DFT results

HfTi$_2$TaSi$_8$ (Pm)
functional: DFT (PBEsol)
electronic density of states near the Fermi level (within about 0.4 eV): 0.370 states/eV per atom

ZnMg$_3$O$_4$ (P4mm)
functional: r2SCAN+D3(BJ)
directionally averaged hole effective mass (harmonic mean): 0.749 m₀